Within r²SCAN, intergranular diffusion of S along the Σ5 (210)[001] symmetrical tilt boundary in fcc Ag (remark: this method missed its lab check; may depend on the cell's width) is found to have an E_a along [001], with any defect formation energy included of 0.64 eV, a minimum activation energy over directions, referenced to bulk diffusion of -0.59 eV and an effective boundary activation energy with segregation, Q_gb + E_seg, minus the bulk activation energy (lowest-Q direction) of -1.16 eV.
Within r²SCAN, Cl diffusion in bulk Mo (remark: this method missed its lab check) is found to have a total activation energy for diffusion of 3.07 eV.
Within PBEsol, Ti diffusion along the Σ9 (114)[1-10] symmetric tilt grain boundary in bcc W (remark: the same calculation in r2SCAN missed its lab check) is found to have an E_a along [1-10], with any defect formation energy included of 2.95 eV, an E_a along [22-1], with any defect formation energy included of 3.85 eV, a minimum activation energy over directions, referenced to bulk diffusion of -2.34 eV and an effective boundary activation energy with segregation, Q_gb + E_seg, minus the bulk activation energy (lowest-Q direction) of -2.71 eV.
bulk diffusion of B in fcc Rh was studied in PBEsol (remark: the same calculation in r2SCAN missed its lab check), where its total activation energy for diffusion equals 2.31 eV.
Within RPBE, Pd diffusion along the Σ7 (321)[-111] symmetric tilt grain boundary in fcc Au (remark: the same calculation in r2SCAN missed its lab check; may depend on the cell's width) is found to have an E_a along [1-45], with any defect formation energy included of 0.85 eV, a minimum activation energy over directions, referenced to bulk diffusion of -0.36 eV and an effective boundary activation energy with segregation, Q_gb + E_seg, minus the bulk activation energy (lowest-Q direction) of -0.32 eV.
Cu self-diffusion along the Σ3 (111)[1-10] symmetric tilt grain boundary in fcc Cu was studied in PBEsol (remark: the same calculation in r2SCAN missed its lab check), where its E_a along [1-10], with any defect formation energy included equals 2.05 eV, its E_a along [11-2], with any defect formation energy included equals 2.05 eV and its minimum activation energy over directions, referenced to bulk diffusion equals -0.02 eV.
Ir self-diffusion along the coincidence interface of Ir(111) with Al-terminated α-Al2O3(0001) (coincidence-site match of 3:1 surface cells, θ = 30°, Al2O3 strain -1.1%, -1.1%) was studied in PBEsol (remark: the same calculation in r2SCAN missed its lab check; an idealized interface; the cell's two interfaces act on each other across the thin layer), where its E_a along [-101], with any defect formation energy included equals 3.73 eV, its E_a along [1-21], with any defect formation energy included equals 3.73 eV and its minimum activation energy over directions, referenced to bulk diffusion equals -0.98 eV.
Within r²SCAN, N diffusing along the (11-21)[1-100] STGB of hcp Ru (remark: this method missed its lab check) is found to have an E_a along [1-100], with any defect formation energy included of 0.90 eV, an E_a along [11-2-6], with any defect formation energy included of 0.90 eV, a minimum activation energy over directions, referenced to bulk diffusion of -0.10 eV and an effective boundary activation energy with segregation, Q_gb + E_seg, minus the bulk activation energy (lowest-Q direction) of -0.65 eV.
Within PBEsol, diffusion of C along the Σ3 (111) symmetric tilt grain boundary with a [1-10] tilt axis in bcc Nb (remark: the same calculation in r2SCAN missed its lab check; a lower structure of the clean boundary exists) is found to have an E_a along [1-10], with any defect formation energy included of 1.28 eV, an E_a along [11-2], with any defect formation energy included of 1.33 eV, a minimum activation energy over directions, referenced to bulk diffusion of -0.16 eV and an effective boundary activation energy with segregation, Q_gb + E_seg, minus the bulk activation energy (lowest-Q direction) of -0.72 eV.
Cu self-diffusion along the coincidence interface of Cu(111) with W(110) (matched at 10:8 surface cells, rotated by 5.3°, W strained by -0.3% and -2.3%) was studied in r²SCAN (remark: this method missed its lab check; an idealized interface), where its E_a along [-101], with any defect formation energy included equals 1.85 eV, its E_a along [1-21], with any defect formation energy included equals 1.72 eV and its minimum activation energy over directions, referenced to bulk diffusion equals -0.24 eV.
Within PBEsol, Cu self-diffusion along the coincidence interface of Cu(111) with Al-terminated wurtzite AlN(0001) (matched at 13:9 surface cells, rotated by 13.9°, AlN strained by -2.2% and -2.2%) (remark: the same calculation in r2SCAN missed its lab check; an idealized interface) is found to have an E_a along [-101], with any defect formation energy included of 1.93 eV, an E_a along [1-21], with any defect formation energy included of 1.93 eV and a minimum activation energy over directions, referenced to bulk diffusion of -0.14 eV.
Within r²SCAN, Mn diffusion along the coincidence interface of Cu(111) with β-Si3N4(0001) (coincidence-site match of 9:1 surface cells, θ = 0°, Si3N4 strain -0.3%, -0.3%) (remark: this method missed its lab check; an idealized interface) is found to have an E_a along [-101], with any defect formation energy included of 1.65 eV, an E_a along [1-21], with any defect formation energy included of 1.65 eV, a minimum activation energy over directions, referenced to bulk diffusion of -0.24 eV and an effective boundary activation energy with segregation, Q_gb + E_seg, minus the bulk activation energy (lowest-Q direction) of -0.66 eV.
Within RPBE, Ti self-diffusion in bulk hcp Ti (remark: the same calculation in r2SCAN missed its lab check) is found to have a total activation energy for diffusion of 2.68 eV.
Al diffusion along the coincidence interface of Cu(111) with N-terminated WC-type TaN(0001) (coincidence-site match of 4:3 surface cells, θ = 30°, TaN strain -0.6%, -0.6%) was studied in r²SCAN (remark: this method missed its lab check; an idealized interface), where its E_a along [-101], with any defect formation energy included equals 1.01 eV, its E_a along [1-21], with any defect formation energy included equals 1.01 eV, its minimum activation energy over directions, referenced to bulk diffusion equals -0.87 eV and its effective boundary activation energy with segregation, Q_gb + E_seg, minus the bulk activation energy (lowest-Q direction) equals -1.54 eV.
Within r²SCAN, Ir self-diffusion along the Σ3 (111)[1-10] symmetric tilt grain boundary in fcc Ir (remark: this method missed its lab check) is found to have an E_a along [1-10], with any defect formation energy included of 3.60 eV, an E_a along [11-2], with any defect formation energy included of 3.60 eV and a minimum activation energy over directions, referenced to bulk diffusion of -0.72 eV.
Cu self-diffusion along the coincidence interface of Cu(111) with Ti(0001) (near-coincidence match 4:3, rotated through 30°, Ti layer strained in plane by -0.6% and -0.6%) was studied in RPBE (remark: the same calculation in r2SCAN missed its lab check; an idealized interface; metastable, as the host can rebuild around the defect), where its E_a along [-101], with any defect formation energy included equals 1.18 eV and its E_a along [1-21], with any defect formation energy included equals 1.18 eV.
Within r²SCAN, Rh self-diffusion along the coincidence interface of Rh(111) with N-terminated wurtzite AlN(000-1) (coincidence-site match of 4:3 surface cells, θ = 30°, AlN strain -0.1%, -0.1%) (remark: this method missed its lab check; an idealized interface; may depend on the cell's width) is found to have an E_a along [-101], with any defect formation energy included of 2.07 eV, an E_a along [1-21], with any defect formation energy included of 2.07 eV and a minimum activation energy over directions, referenced to bulk diffusion of -1.63 eV.
Within RPBE, bulk diffusion of Ge in fcc Al (remark: the same calculation in r2SCAN missed its lab check) is found to have a total activation energy for diffusion of 1.14 eV.
Mo self-diffusion along the coincidence interface of Mo(110) with Ru(0001) (near-coincidence match 15:16, rotated through 24.7°, Ru layer strained in plane by 3% and 0.9%) was studied in PBEsol (remark: the same calculation in r2SCAN missed its lab check; an idealized interface), where its E_a along [-111], with any defect formation energy included equals 3.18 eV and its E_a along [1-12], with any defect formation energy included equals 3.18 eV.
C diffusion along the coincidence interface of Rh(111) with Si-terminated 3C-SiC(111) (coincidence-site match of 4:3 surface cells, θ = 30°, SiC strain 0.7%, 0.7%) was studied in PBEsol (remark: the same calculation in r2SCAN missed its lab check; an idealized interface), where its E_a along [-101], with any defect formation energy included equals 1.59 eV, its E_a along [1-21], with any defect formation energy included equals 1.59 eV, its minimum activation energy over directions, referenced to bulk diffusion equals -0.23 eV and its effective boundary activation energy with segregation, Q_gb + E_seg, minus the bulk activation energy (lowest-Q direction) equals -0.58 eV.
Rh self-diffusion along the coincidence interface of Rh(111) with N-terminated WC-type TaN(0001) (coincidence-site match of 16:13 surface cells, θ = 13.9°, TaN strain 1.5%, 1.5%) was studied in r²SCAN (remark: this method missed its lab check; an idealized interface), where its E_a along [-101], with any defect formation energy included equals 1.84 eV and its E_a along [1-21], with any defect formation energy included equals 1.84 eV.
Within PBEsol, O diffusion along the coincidence interface of Mo(110) with Ti-terminated TiN(111) (coincidence-site match of 14:13 surface cells, θ = 0.8°, TiN strain 0.2%, -2.7%) (remark: the same calculation in r2SCAN missed its lab check; an idealized interface) is found to have an E_a along [-111], with any defect formation energy included of 1.69 eV and an E_a along [1-12], with any defect formation energy included of 1.69 eV.